Calculations on Sc2Co3Al [R-3m] with AM05 (remark: doubtful: it includes the strain energy of another functional's geometry) yield a ΔEf of -0.43 eV per atom. With r²SCAN+SOC, we obtain for InGaP2 [Cm] (remark: doubtful: it includes the strain energy of another functional's geometry) a ΔEf of -0.43 eV per atom.